DFT results

| formula | system | method | remark | isotropic ²⁹Si hyperfine coupling a [MHz] | axial ²⁹Si hyperfine coupling b (A∥ = a + 2b) [MHz] |
|---|---|---|---|---|---|
| silicon (Si) | hydrogen-platinum pair (H_i–Pt_Si), charge 0, spin 1/2, about Cs symmetry, nucleus: Si with 4 Si at 2.35 to 2.36 Å, 5.94 Å from the atom with the most spin, mean of 2 alike | r2SCAN on HSE06 geometries | the isotropic part lacks core polarization | -24.6 | -4.44 |